Simulation summary

Task: estimate the LAK on r²SCAN geometries result for an O atom (bonded to 3 In; 2.81 Å from the defect) at an O vacancy holding two H (charge 0; as two H on metals; the missing O was bonded to 1 In, 2 Ga and 1 Zn; nearest metals Ga at 1.8 Å, Ga at 2.1 Å, In at 2.1 Å, Zn at 2.6 Å and Zn at 3.6 Å) in a-In–Ga–Zn–O with cation ratio In:Ga:Zn = 1:2:1 (remark: such values missed their lab check; a learned potential made the glass).
Answer: quadrupole coupling C_Q of ¹⁷O 5.45 MHz

Task: estimate the HSE06 on r²SCAN+rVV10 geometries result for Si-substituted HfO2 (monoclinic, P21/c) with a Si cation fraction of 6.25% (epitaxial constraint: polar phase (001), biaxial strain -2%, orientation of lowest energy for this phase, 1 SQS, Hf30Si2O64) (remark: not checked against measurements).
Answer: highest filled level relative to the polar Pca21 film's (aligned at the anions) 0.14 eV and lowest empty level relative to the polar Pca21 film's (aligned at the anions) -0.38 eV

Q: What does r²SCAN-D4//ωB97X-D3(BJ) give for the formation of the CHF2⁺/C2F5⁻ ion pair in electron collisions with free CF3CF2CHF2 molecules (parent molecule: 1,1,1,2,2,3,3-heptafluoropropane) (remark: not checked against measurements)?
A: The thermochemical threshold energy at 0 K is 10.73 eV.

Task: estimate the HSE06 on r²SCAN geometries result for a Ga atom (bonded to 4 O at 1.79 to 1.91 Å) in indium gallium oxide (amorphous, 3 In per 1 Ga) (pristine structure from quench run 2) (remark: such values missed their lab check; a learned potential made the glass).
Answer: quadrupole coupling C_Q of ⁷¹Ga 16.2 MHz

Q: What does HSE06 on r²SCAN geometries give for an In atom (with a share of the trapped electrons; neighbours O at 2.08, 2.13 and 2.26 Å; nearest metal Ga at 2.59 Å; 3.59 Å from the defect) at interstitial H (charge -1; as a hydroxyl; nearest metals In at 2.6 Å, In at 2.7 Å, Ga at 2.9 Å, Ga at 3.0 Å and Ga at 3.2 Å) in indium gallium oxide (amorphous, 1 In per 2 Ga) (remark: such values missed their lab check, which had only other elements; a learned potential made the glass; metals trap two of the electrons, and in HSE06 such forms are almost never as stable as charge +1; includes a lasting rearrangement of the glass)?
A: The quadrupole coupling C_Q of ¹¹⁵In is -453 MHz and the field-gradient asymmetry η is 0.37.

Task: estimate the r²SCAN+rVV10 result for an otherwise bare amorphous InGaZnO4 slab carrying 6.0 adsorbed HCl per nm² (1.16 nm² surface cell) (remark: a rebuilt layer, which a real surface needn't reach; from a provisional projection; one patch of a glass that a learned potential made).
Answer: mean H-O ICOHP (added H bonded to 1 O) -8.99 eV and mean H-O bond order ICOBI (added H bonded to 1 O) 0.73

Q: What does ωB97X-D3(BJ) give for the gas-phase reaction Si(OCH3)3(CH2CH2CH3) + SiH(OSiH3)3 → Si(OCH3)2(CH2CH2CH3)(Si(OSiH3)3) + CH3OH (second reactant: a molecular model of a hydride; surface modeled: silica)?
A: The Si-O distance (reacting bond in the first reactant) is 1.64 Å, the Si-O Mayer bond order (reacting bond in the first reactant) is 1.21, the Hirshfeld charge on the Si in the first reactant is 0.51 e, the H-Si distance (reacting bond in the second reactant) is 1.47 Å and the H-Si Mayer bond order (reacting bond in the second reactant) is 0.97.

Q: What does ωB97M-V//ωB97X-D3(BJ) give for the gas-phase dissociation YMeCl2 → YMeCl + Cl (remark: not checked against measurements)?
A: The bond dissociation energy at 0 K is 5.41 eV.